DFT results

Pd3AgZn (C2/m) by DFT-r2SCAN => elastic shear modulus 42.3 GPa, modulus of elasticity in tension 116 GPa, transverse contraction ratio 0.37, ρ_calc 10.9 g/cc, bulk modulus (K) 151 GPa, universal anisotropy index A^U 2.6
C2PN3Cl4 (Cmcm) by r2SCAN+rVV10 => elastic shear modulus 5.2 GPa, modulus of elasticity in tension 13.7 GPa, transverse contraction ratio 0.32, ρ_calc 2.09 g/cc, bulk modulus (K) 12.3 GPa, universal anisotropy index A^U 4.2
ScFe4Ge2 (P4_2/mnm) by DFT-r2SCAN (remark: elastically unstable) => 11 component of the elastic stiffness tensor in Voigt notation 93.4 GPa, 12 component of the elastic stiffness tensor in Voigt notation 133 GPa, 13 component of the elastic stiffness tensor in Voigt notation 88.2 GPa, 33 component of the elastic stiffness tensor in Voigt notation 218 GPa, 44 component of the elastic stiffness tensor in Voigt notation 65.6 GPa, 66 component of the elastic stiffness tensor in Voigt notation 72.7 GPa
KThPt2Sb2 (P-3m1) by r2SCAN+rVV10 => Re ε_r at 633 nm wavelength -2.3, imaginary part of the relative permittivity at 633 nm 14
YScTe (P4/nmm) by r2SCAN+rVV10 => elastic shear modulus 44.8 GPa, modulus of elasticity in tension 112 GPa, transverse contraction ratio 0.25, ρ_calc 5.80 g/cc, bulk modulus (K) 73.1 GPa, universal anisotropy index A^U 0.93
Nb2(PO4)3 (Pbcn) by DFT-r2SCAN => P–O nearest-neighbor distance 1.52 Å, Nb–O nearest-neighbor distance 1.96 Å
Mg6Ir5In (Cmmm) by DFT-r2SCAN => DOS at the Fermi level 0.29 per eV per atom
LaY3Mg2 (P4/mmm) by DFT-r2SCAN => relative change in magnetic moment per unit volumetric strain, (dM/M)/(dV/V) 2.58, bulk modulus (K) 36.5 GPa
SrSO3 (Pnma) by DFT-r2SCAN => formation enthalpy -2.36 eV/atom; vs expt.: SrSO3 (phase not stated): formation enthalpy = -1177 kJ/mol, or -2.44 eV/atom (298 K)
KVI4 (P-1) by r2SCAN+U+rVV10 shifted to the HSE06 gap => computed onset energy in excess of the band gap E_g 0.18 eV, direct-transition absorption onset at α = 10 × 10⁴ cm⁻¹ 1.71 eV, linear absorption coefficient (direct transitions, 589 nm) 4.9 per μm, ideal solar cell efficiency for a 0.5 μm thick absorber with direct absorption only 25.8 %
Ruddlesden–Popper Li2SrNb2O7 (Cmcm) by r2SCAN shifted to the HSE06 gap => direct-transition absorption onset at α = 1 × 10⁴ cm⁻¹ 4.01 eV, computed onset energy in excess of the band gap E_g 0.83 eV, direct-transition absorption onset at α = 10 × 10⁴ cm⁻¹ 4.32 eV, linear absorption coefficient (direct transitions, 589 nm) 0.00 per μm, ideal solar cell efficiency for a 0.5 μm thick absorber with direct absorption only 1.0 %
LaAg (Cmcm) by DFT-r2SCAN => principal component of the electric field gradient at the lanthanum site -4.05 ×10²¹ V/m², La-site field-gradient asymmetry parameter 0.79, magnitude of C_Q(La) 20.2 MHz, frequency of the uppermost La NQR line 4.03 MHz, principal component of the electric field gradient at the silver site -6.45 ×10²¹ V/m², Ag-site field-gradient asymmetry parameter 0.92